HSE06 hybrid DFT run on CoHfF6 (space group C2/m) finished: magnitude of the largest Co magnetic moment within atomic spheres = 2.65 μ_B